When a neutral Sn interstitial in NbSnPt2S8 (C2/m) (24-atom cell, from the pure elements) is calculated with HSE06 (remark: doubtful: it includes the strain energy of another functional's geometry), the E_form is 1.43 eV.
When a nanosheet of Mo3Re2S10 (Cm) (2 layers) is calculated with rVV10, the electron work function is 4.57 eV.
Experimentally, CsH (Fm-3m) has a band gap of 4.4 eV (at zero pressure). When a CsCl-type cesium hydride(110) slab (Pm-3m) (7.9 Å film) is calculated with r2SCAN, the calculated minimum direct band gap is 3.180 eV.
We ran HSE06 on Fe5Pd (P2/m) and found that its total magnetic moment per atom is 2.56 Bohr magnetons per atom.
We ran LDA on the (001) surface of Y5GeTe4 (I4/m) (12.0 Å film) and found that its electron work function is 3.47 eV.
We ran PBEsol on a CaPdCd(100) slab (Pnma) (10.8 Å film) and found that its near-Fermi-level density of states (DOS, window half-width ≈ 0.2 eV) is 0.489 states/eV per atom.
We ran HSE06 on a Eu2H3Br(11-20) slab (P-3m1) (5.9 Å film) and found that its electron affinity χ is 1.16 eV.
When a neutral Ni monovacancy (next to 7 Fe, 4 Ni and 1 Si) in Fe5Ni6Si (C2/m) (24-atom cell, from the pure elements) is calculated with BEEF-vdW (remark: doubtful: it includes the strain energy of another functional's geometry), the E_form is 1.61 eV.